Within r²SCAN, CeIrSi3 (space group I4mm) is found to have a Fermi-level density of states of 0.33 per eV per atom.
Within r²SCAN, MgRh2Sn2 (space group #127) is found to have a Fermi-level density of states of 0.23 per eV per atom.